Computed values

| crystal | symmetry | system | theory | remark | result |
|---|---|---|---|---|---|
| Cl6PuRbSc | P-31c, no. 163 | - | r2SCAN+rVV10 | - | effective density of valence states at 300 K 1.9e+21 per cm³; distance to the next valence band of its spin 0.00 eV |
| La5Y4Mg | P4/mmm | - | r2SCAN | - | states at the Fermi level per eV per atom of its element (La 5d) 0.92; states at the Fermi level per eV per atom of its element (La 4f) 0.098; states at the Fermi level per eV per atom of its element (Y 4d) 0.76 |
| C2InMn4Sn | P-6m2, no. 187 | - | r2SCAN | - | states at the Fermi level per eV per atom of its element (Mn 3d) 0.54; states at the Fermi level per eV per atom of its element (In 5s) 0.023; states at the Fermi level per eV per atom of its element (In 5p) 0.16; states at the Fermi level per eV per atom of its element (Sn 5s) 0.10; states at the Fermi level per eV per atom of its element (Sn 5p) 0.26; states at the Fermi level per eV per atom of its element (C 2p) 0.075 |
| Br4CeCl2K2 | C2/m, no. 12 | - | r2SCAN+rVV10 | - | quadrupole coupling size (Cl) 4.16 MHz; highest NQR line (Cl) 2.16 MHz |
| C6H18O6OsP3S6 | C2/c, no. 15 | - | r2SCAN+rVV10 | - | calculated band gap 0.68 eV |
| GeSr2Te4 | Ama2, no. 40 | - | HSE06 | - | calculated least direct gap 1.18 eV; calculated band gap with spin-orbit coupling 1.00 eV; calculated least direct gap with spin-orbit coupling 1.15 eV |
| Br2IOU | C2/m, no. 12 | - | r2SCAN+rVV10 shifted to the HSE06 gap | - | calculated onset above band gap 0.08 eV; onset of direct absorption at 10 per μm 2.27 eV; direct absorption at 589 nm 1.9 per μm; efficiency of an ideal solar cell 0.5 μm thick by direct absorption 26.3 % |
| CaI2·4H2O | P21/c, no. 14 | - | r2SCAN+rVV10 | - | energy above hull 7 meV/atom; cohesive energy 3.60 eV/atom; density 2.70 g/cm³; formation energy with spin-orbit coupling -1.245 eV/atom |
| At3Ir | C2/m, no. 12 | - | HSE06 | - | calculated band gap 1.69 eV |
| GeMn2Zn6 | C2/m, no. 12 | - | r2SCAN | - | net moment 0.00 μB per atom |
| Ga4Rh2Ru | I4/mmm, no. 139 | 99Ru Mössbauer parameters | r2SCAN | - | isomer shift against Ru metal (Ru) -0.56 mm/s; quadrupole coupling (Ru) -0.22 mm/s; field gradient Vzz (Ru) -2.88 ×10²¹ V/m²; field gradient's asymmetry (Ru) 0.00 |
| Cu4Ga2Sc3 | P-3m1, no. 164 | - | r2SCAN | - | nearest neighbours (Cu–Ga) 2.49 Å; nearest neighbours (Cu–Cu) 2.57 Å; nearest neighbours (Sc–Cu) 2.61 Å |
| Fe2MnGa | Immm | - | r2SCAN | - | bulk modulus 124 GPa |
| Bi3O12Yb4 | P1, no. 1 | - | r2SCAN | - | sizes of spin moments (with spin-orbit coupling, Yb) 0.83 μB |
| C5H13N3O5 | P21, no. 4 | - | r2SCAN+rVV10 shifted to the HSE06 gap | - | refractive index at long wavelengths 1.58; electronic permittivity 2.50; refractive index at 589 nm 1.60; birefringence at long wavelengths 0.119; birefringence at 589 nm 0.128; Abbe number 58 |
| Ir6MnTi | P4/mmm, no. 123 | 193Ir Mössbauer parameters | r2SCAN | - | mean isomer shift against Ir metal 0.59 mm/s |
| Mg3MnSe4 | P-43m, no. 215 | - | r2SCAN+rVV10 | - | Neel temperature 4.6 K; mean field temperature 8.9 K; Curie Weiss temperature -27 K; magnon bandwidth 1.7 meV |
| BaBi2Ir | Cmcm, no. 63 | - | r2SCAN+rVV10 | - | colour CIELAB (L*) 74; colour CIELAB (a*) -2; colour CIELAB (b*) 5; colour CIELAB (C*) 6 |
| OSc2YZr | P4/mmm, no. 123 | - | r2SCAN | metallic, and in good metals electrons carry most of the heat | bulk over shear modulus 1.74; longitudinal sound speed 5.38 km/s; transverse sound speed 3.07 km/s; mean sound speed 3.41 km/s; Debye temperature 374 K; minimum lattice thermal conductivity 0.87 W/(m K) |
| HgNa5S3 | C2/c, no. 15 | - | r2SCAN | - | volume 23.6 Å³ per atom |
| NaPaPuS4 | Imma, no. 74 | - | r2SCAN+rVV10 | - | energy of formation -1.85 eV per atom |
| La6CoAs2 | Pmc21 | - | r2SCAN+rVV10 | - | energy of formation -0.76 eV per atom |
| InLa2Pt2 | Cmmm, no. 65 | - | r2SCAN | - | absorption of a small sphere in water (400 to 700 nm) 17 μm²/μm³; absorption of a small sphere in water (700 to 1350 nm) 6.6 μm²/μm³ |
| CaCl9Mn2Tl3 | P-3m1, no. 164 | - | r2SCAN+U+rVV10 | - | nearest neighbours (Mn–Cl) 2.47 Å; nearest neighbours (Ca–Cl) 2.65 Å; nearest neighbours (Tl–Cl) 3.46 Å |